First-principles data

Crystal	Space group	System	Functional	Remark	Result	expt.
trigonal barium iodide	P-3m1	-	r²SCAN+rVV10	-	crystal density 4.23 g/cm3; cohesive energy of the solid 3.70 eV atom⁻¹	BaI2 (Pnma): cohesive energy = 3.55 eV per atom (heats of formation); BaI2 (orthorhombic, Pnma): density = 5.15 g/cm³ (298 K)
rhombohedral CoLi2O2F	R3m	without spin polarization	r²SCAN+U	-	enthalpy of formation -2.16 eV atom⁻¹	-
KInCl3F	P-6	-	r²SCAN	-	magnetic moment per atom 0.00 μB/atom	-
tetragonal Sn2AlLiSb4	I-4	-	r²SCAN+rVV10 with independent particles and HSE06's gap, where absorption reaches 1 per μm	by direct transitions alone, 0.23 eV above the indirect gap	photon energy at which the absorption coefficient reaches 1 μm⁻¹ 1.02 eV	-